* monoclinic hafnium(IV) oxide [P21/c], Nb-C pair (Nb_Hf–C_O), charge -2, spin 1/2, on the O site with 4 Hf at a mean 2.20 Å, about C1 symmetry, nucleus: Hf with 6 O at 2.08 to 2.29 Å and 1 C at 2.17 Å, 3.88 Å from the atom with the most spin: HSE06 hybrid DFT spin-up minus spin-down electron count in the atom's Voronoi cell 0.014 electrons, d-orbital spin population in the atom's PAW sphere 0.013 electrons